Simulation summary

r2SCAN shifted to the HSE06 gap predicts that Rb<sub>2</sub>AgF<sub>3</sub> in C2/c, #15 has a direct absorption edge (α = 1 μm⁻¹) of 4.89 eV, a computed absorption onset energy minus bandgap of 0.75 eV, a direct absorption edge (α = 10 μm⁻¹) of 6.29 eV, a linear absorption coefficient (direct transitions, 589 nm) of 0.00 per μm and a maximum theoretical PV efficiency for a 0.5-micrometer-thick absorber (direct absorption only) of 0.0 %.
r2SCAN shifted to the HSE06 gap predicts that Er2O2(CN2) in P-3m1 (remark: 4f levels left out) has a direct absorption edge (α = 1 μm⁻¹) of 6.11 eV, a computed absorption onset energy minus bandgap of 0.87 eV, a direct absorption edge (α = 10 μm⁻¹) of 6.46 eV, a linear absorption coefficient (direct transitions, 589 nm) of 0.00 per μm and a maximum theoretical PV efficiency for a 0.5-micrometer-thick absorber (direct absorption only) of 0.0 %.
r2SCAN+rVV10 shifted to the HSE06 gap gives Sr<sub>4</sub>OBr<sub>6</sub> in P6<sub>3</sub>mc, #186 a direct absorption edge (α = 1 μm⁻¹) of 5.80 eV, a computed absorption onset energy minus bandgap of 0.07 eV, a direct absorption edge (α = 10 μm⁻¹) of 6.52 eV, a linear absorption coefficient (direct transitions, 589 nm) of 0.00 per μm and a maximum theoretical PV efficiency for a 0.5-micrometer-thick absorber (direct absorption only) of 0.0 %.
r2SCAN+rVV10 shifted to the HSE06 gap predicts that C<sub>11</sub>H<sub>21</sub>O<sub>2</sub>P in P-1, #2 has a direct absorption edge (α = 1 μm⁻¹) of 5.34 eV, a computed absorption onset energy minus bandgap of 0.02 eV, a direct absorption edge (α = 10 μm⁻¹) of 5.35 eV, a linear absorption coefficient (direct transitions, 589 nm) of 0.00 per μm and a maximum theoretical PV efficiency for a 0.5-micrometer-thick absorber (direct absorption only) of 0.0 %.
r2SCAN+rVV10 shifted to the HSE06 gap gives C24H16N8O12 in P-1 a direct absorption edge (α = 1 μm⁻¹) of 3.17 eV, a computed absorption onset energy minus bandgap of 0.13 eV, a direct absorption edge (α = 10 μm⁻¹) of 4.16 eV, a linear absorption coefficient (direct transitions, 589 nm) of 0.00 per μm and a maximum theoretical PV efficiency for a 0.5-micrometer-thick absorber (direct absorption only) of 1.8 %.
r2SCAN shifted to the HSE06 gap gives orthorhombic strontium hydride a direct absorption edge (α = 1 μm⁻¹) of 4.92 eV, a computed absorption onset energy minus bandgap of 0.75 eV, a direct absorption edge (α = 10 μm⁻¹) of 4.99 eV, a linear absorption coefficient (direct transitions, 589 nm) of 0.00 per μm and a maximum theoretical PV efficiency for a 0.5-micrometer-thick absorber (direct absorption only) of 0.0 %.
r2SCAN shifted to the HSE06 gap with spin–orbit coupling gives LiBi(CO<sub>3</sub>)<sub>2</sub> in R-3, #148 a direct absorption edge (α = 1 μm⁻¹) of 4.43 eV, a computed absorption onset energy minus bandgap of 0.09 eV, a direct absorption edge (α = 10 μm⁻¹) of 4.43 eV, a linear absorption coefficient (direct transitions, 589 nm) of 0.00 per μm and a maximum theoretical PV efficiency for a 0.5-micrometer-thick absorber (direct absorption only) of 0.0 %.
r2SCAN+U shifted to the HSE06 gap gives MgAlVO4 in Imma a direct absorption edge (α = 1 μm⁻¹) of 3.21 eV, a computed absorption onset energy minus bandgap of 0.21 eV, a direct absorption edge (α = 10 μm⁻¹) of 5.39 eV, a linear absorption coefficient (direct transitions, 589 nm) of 0.00 per μm and a maximum theoretical PV efficiency for a 0.5-micrometer-thick absorber (direct absorption only) of 1.7 %.
r2SCAN shifted to the HSE06 gap gives NaBaP<sub>3</sub>O<sub>9</sub> in P2<sub>1</sub>2<sub>1</sub>2<sub>1</sub>, #19 a direct absorption edge (α = 1 μm⁻¹) of 8.22 eV, a computed absorption onset energy minus bandgap of 0.77 eV, a direct absorption edge (α = 10 μm⁻¹) of 9.08 eV, a linear absorption coefficient (direct transitions, 589 nm) of 0.00 per μm and a maximum theoretical PV efficiency for a 0.5-micrometer-thick absorber (direct absorption only) of 0.0 %.
r2SCAN shifted to the HSE06 gap gives thallium(III) fluoride in Pnma, #62 a direct absorption edge (α = 1 μm⁻¹) of 3.39 eV, a computed absorption onset energy minus bandgap of 0.08 eV, a direct absorption edge (α = 10 μm⁻¹) of 4.29 eV, a linear absorption coefficient (direct transitions, 589 nm) of 0.00 per μm and a maximum theoretical PV efficiency for a 0.5-micrometer-thick absorber (direct absorption only) of 1.7 %.
r2SCAN shifted to the HSE06 gap with spin–orbit coupling predicts that RbUO<sub>3</sub>F in P2<sub>1</sub>/m, #11 has a direct absorption edge (α = 1 μm⁻¹) of 3.45 eV, a computed absorption onset energy minus bandgap of 0.03 eV, a direct absorption edge (α = 10 μm⁻¹) of 3.87 eV, a linear absorption coefficient (direct transitions, 589 nm) of 0.00 per μm and a maximum theoretical PV efficiency for a 0.5-micrometer-thick absorber (direct absorption only) of 1.3 %.
r2SCAN+rVV10 shifted to the HSE06 gap predicts that Cs2ReBrCl5 in I4mm has a direct absorption edge (α = 1 μm⁻¹) of 3.20 eV, a computed absorption onset energy minus bandgap of 0.18 eV, a direct absorption edge (α = 10 μm⁻¹) of 3.26 eV, a linear absorption coefficient (direct transitions, 589 nm) of 0.00 per μm and a maximum theoretical PV efficiency for a 0.5-micrometer-thick absorber (direct absorption only) of 1.4 %.
r2SCAN+rVV10 shifted to the HSE06 gap gives GeOF2 in Pnna a direct absorption edge (α = 1 μm⁻¹) of 6.38 eV, a computed absorption onset energy minus bandgap of 0.19 eV, a direct absorption edge (α = 10 μm⁻¹) of 7.07 eV, a linear absorption coefficient (direct transitions, 589 nm) of 0.00 per μm and a maximum theoretical PV efficiency for a 0.5-micrometer-thick absorber (direct absorption only) of 0.0 %.
r2SCAN shifted to the HSE06 gap predicts that NaZnAlF<sub>6</sub> in P-31c, #163 has a direct absorption edge (α = 1 μm⁻¹) of 9.20 eV, a computed absorption onset energy minus bandgap of 0.98 eV, a direct absorption edge (α = 10 μm⁻¹) of 9.61 eV, a linear absorption coefficient (direct transitions, 589 nm) of 0.00 per μm and a maximum theoretical PV efficiency for a 0.5-micrometer-thick absorber (direct absorption only) of 0.0 %.
r2SCAN+rVV10 shifted to the HSE06 gap predicts that SnBrCl in Pnma has a direct absorption edge (α = 1 μm⁻¹) of 3.43 eV, a computed absorption onset energy minus bandgap of 0.03 eV, a direct absorption edge (α = 10 μm⁻¹) of 3.95 eV, a linear absorption coefficient (direct transitions, 589 nm) of 0.00 per μm and a maximum theoretical PV efficiency for a 0.5-micrometer-thick absorber (direct absorption only) of 1.5 %.
r2SCAN+rVV10 shifted to the HSE06 gap predicts that Rb<sub>2</sub>MgTiS<sub>4</sub> in I-4, #82 has a direct absorption edge (α = 1 μm⁻¹) of 3.48 eV, a computed absorption onset energy minus bandgap of 0.01 eV, a direct absorption edge (α = 10 μm⁻¹) of 3.63 eV, a linear absorption coefficient (direct transitions, 589 nm) of 0.00 per μm and a maximum theoretical PV efficiency for a 0.5-micrometer-thick absorber (direct absorption only) of 1.3 %.
r2SCAN shifted to the HSE06 gap gives scheelite-type dysprosium vanadate (remark: 4f levels left out) a direct absorption edge (α = 1 μm⁻¹) of 4.50 eV, a computed absorption onset energy minus bandgap of 0.14 eV, a direct absorption edge (α = 10 μm⁻¹) of 4.78 eV, a linear absorption coefficient (direct transitions, 589 nm) of 0.00 per μm and a maximum theoretical PV efficiency for a 0.5-micrometer-thick absorber (direct absorption only) of 0.0 %.
r2SCAN shifted to the HSE06 gap with spin–orbit coupling gives SrPbCl4 in I41/amd a direct absorption edge (α = 1 μm⁻¹) of 4.55 eV, a computed absorption onset energy minus bandgap of 0.29 eV, a direct absorption edge (α = 10 μm⁻¹) of 4.65 eV, a linear absorption coefficient (direct transitions, 589 nm) of 0.00 per μm and a maximum theoretical PV efficiency for a 0.5-micrometer-thick absorber (direct absorption only) of 0.0 %.
r2SCAN+U shifted to the HSE06 gap predicts that LiCeF<sub>4</sub> in I4<sub>1</sub>/a, #88 has a direct absorption edge (α = 1 μm⁻¹) of 4.77 eV, a computed absorption onset energy minus bandgap of 0.02 eV, a direct absorption edge (α = 10 μm⁻¹) of 6.95 eV, a linear absorption coefficient (direct transitions, 589 nm) of 0.00 per μm and a maximum theoretical PV efficiency for a 0.5-micrometer-thick absorber (direct absorption only) of 0.0 %.
r2SCAN shifted to the HSE06 gap predicts that LaAu<sub>3</sub>F<sub>12</sub> in R-3c, #167 has a direct absorption edge (α = 1 μm⁻¹) of 4.64 eV, a computed absorption onset energy minus bandgap of 0.12 eV, a direct absorption edge (α = 10 μm⁻¹) of 6.17 eV, a linear absorption coefficient (direct transitions, 589 nm) of 0.00 per μm and a maximum theoretical PV efficiency for a 0.5-micrometer-thick absorber (direct absorption only) of 0.0 %.
r2SCAN+rVV10 shifted to the HSE06 gap gives Pb<sub>3</sub>In<sub>2</sub>Cl<sub>8</sub> in C2/m, #12 a direct absorption edge (α = 1 μm⁻¹) of 2.92 eV, a computed absorption onset energy minus bandgap of 0.08 eV, a direct absorption edge (α = 10 μm⁻¹) of 3.61 eV, a linear absorption coefficient (direct transitions, 589 nm) of 0.00 per μm and a maximum theoretical PV efficiency for a 0.5-micrometer-thick absorber (direct absorption only) of 5.1 %.
r2SCAN+rVV10 shifted to the HSE06 gap predicts that C<sub>20</sub>H<sub>13</sub>NO<sub>2</sub> in P2<sub>1</sub>, #4 has a direct absorption edge (α = 1 μm⁻¹) of 2.88 eV, a computed absorption onset energy minus bandgap of 0.12 eV, a direct absorption edge (α = 10 μm⁻¹) of 2.88 eV, a linear absorption coefficient (direct transitions, 589 nm) of 0.00 per μm and a maximum theoretical PV efficiency for a 0.5-micrometer-thick absorber (direct absorption only) of 5.8 %.
r2SCAN+rVV10 shifted to the HSE06 gap gives NaSrSmCl<sub>6</sub> in P-31c, #163 (remark: 4f levels left out) a direct absorption edge (α = 1 μm⁻¹) of 6.57 eV, a computed absorption onset energy minus bandgap of 0.18 eV, a direct absorption edge (α = 10 μm⁻¹) of 6.66 eV, a linear absorption coefficient (direct transitions, 589 nm) of 0.00 per μm and a maximum theoretical PV efficiency for a 0.5-micrometer-thick absorber (direct absorption only) of 0.0 %.
r2SCAN+rVV10 shifted to the HSE06 gap gives LaBrCl<sub>2</sub> in P2<sub>1</sub>/m, #11 a direct absorption edge (α = 1 μm⁻¹) of 5.26 eV, a computed absorption onset energy minus bandgap of 0.11 eV, a direct absorption edge (α = 10 μm⁻¹) of 5.38 eV, a linear absorption coefficient (direct transitions, 589 nm) of 0.00 per μm and a maximum theoretical PV efficiency for a 0.5-micrometer-thick absorber (direct absorption only) of 0.0 %.